According to r2SCAN+U, MnSb3(PO4)6 (space group #1) has an elastic constant (C11) of 128 GPa, an elastic constant (C12) of 29.3 GPa, an elastic constant (C13) of 53.4 GPa, an elastic constant (C22) of 128 GPa, an elastic constant (C23) of 54.8 GPa and an elastic constant (C33) of 119 GPa.
At the r2SCAN+U level, La2ZnFeO6 (space group #148) shows a nearest neighbours (Fe–O) of 1.94 Å, a nearest neighbours (Zn–O) of 2.04 Å and a nearest neighbours (La–O) of 2.43 Å.
At the r2SCAN level, Cr5Rh (space group #123) shows a net moment of 0.5 μB per atom.
At the r2SCAN+U level, SrEuW4O12 (space group Pmm2) shows a magnetisation of 0.29 T and a spin polarisation at Fermi level of 30 %.
At the r2SCAN+rVV10 level, Na3InU3Se8 (space group #166) shows a mean Bader basin volume (Na) of 9.6 Å³, a mean Bader basin volume (In) of 17.8 Å³, a mean Bader basin volume (U) of 21.8 Å³ and a mean Bader basin volume (Se) of 36.9 Å³.
According to r2SCAN+U, CaFe4O6 (space group #63) has a field gradient Vzz (Ca) of 3.08 ×10²¹ V/m², a field gradient's asymmetry (Ca) of 0.12, a quadrupole coupling size (Ca) of 3.04 MHz and a highest NQR line (Ca) of 0.651 MHz.
At the r2SCAN level, Zr2Au (space group #12) shows a mean Bader basin volume (Zr) of 18.9 Å³ and a mean Bader basin volume (Au) of 25.3 Å³.
At the r2SCAN+rVV10 level, RbBaAsI6 (space group #149) shows a volume of 48 Å³ per atom.